Calculated properties

Formula  Case  Theory  Remark  Result
the aqueous cleavage of the In-P bond of In(OH)2(H2O)-PH2 (a cluster model of InP) by HF  no further explicit waters, etchant at 1 mol/L, a path on which the metal first binds the new group  DLPNO-CCSD(T)/CBS//B3LYP-D4 plus ωB97M-V/SMD solvation  this method missed its lab check; the change with temperature is unreliable; the metal has fewer neighbors than in many solids, so may react far more easily than its film; the metal may hold too few waters; ωB97M-V's barriers on metals are below measured ones  log10 of the pseudo-first-order Eyring rate constant per bond in s⁻¹ at 80 °C and 1 mol/L etchant -4.0
gas-phase dissociative ionization e⁻ + MnCp(CO)2(PF3) → MnCp(CO)2⁺ + PF3 + 2 e⁻  -  r2SCAN-D4//ωB97X-D3(BJ)  not checked against measurements; the double hybrid and the other functionals disagree; a ground state's spin is unsure  minimum energy thermochemically required for the reaction at 0 K 9.40 eV
a-InZnO (In:Zn = 1:5)  Zn atom (with a share of the trapped electrons; neighbours O at 2.01, 2.08 and 2.15 Å; nearest metal In at 2.61 Å; 5.16 Å from the defect) at interstitial H (charge -1; as a hydroxyl; nearest metals Zn at 2.3 Å, Zn at 2.5 Å, Zn at 2.5 Å, Zn at 2.5 Å and In at 2.8 Å)  r2SCAN ΔSCF  not checked against measurements; a learned potential made the glass; it may ionize in a larger cell; metals trap two of the electrons, and in HSE06 such forms are almost never as stable as charge +1; includes a lasting rearrangement of the glass; without the cell's charged background, about 0.2 eV higher per unit of positive charge  Zn 2p core-level binding energy shift relative to the Zn average in the defect-free film 0.16 eV
a shorted capacitor of polar (Pca21) Hf0.5Zr0.5O2 (001) between ZrN(001) electrodes  8 cation planes thick, ordered alloy, rock-salt ZrN strained to fit the film, abrupt single-domain model, polarization counted from cubic fluorite, polarized from bottom to top, with one O moved from the film's outermost layer into the electrode at the top interface, one per 53 Å², neutral cell  r2SCAN+rVV10  not checked against measurements  vacancy–Zr NN distance in the optimized structure 2.00 angstrom; vacancy–O NN distance in the optimized structure 2.51 angstrom; vacancy–Hf NN distance in the optimized structure 2.31 angstrom; distance from the moved O to the nearest Zr after relaxation 2.03 angstrom; distance from the moved O to the nearest N after relaxation 2.37 angstrom